Simulation summary

At the r2SCAN on r2SCAN+rVV10 geometries level, a surface Rh atom (bonded to 9 Rh, and to 2 C of the adsorbate; 0.2 Å above the adsorbate-free surface's top heavy atom) beside intact adsorbed RuCp2 on bare Rh(111) (coverage 1.01 per nm²) (remark: partly dissociated, with a bond stretched by over 18%; at best metastable, as a reacted form is lower) shows an initial-state Bader charge of Rh (no core hole) of 0.07 e and a final-state Bader charge of Rh, including the core-hole charge of -0.05 e.

According to r²SCAN, Rh_i in amorphous Al<sub>2</sub>SiO<sub>5</sub> (charge state q = +3, lowest-energy site per supercell, averaged over supercells) (remark: a learned potential made the glass) has a Rh Bader charge of 1.36 e and a N↑ − N↓ of 0.0 μB.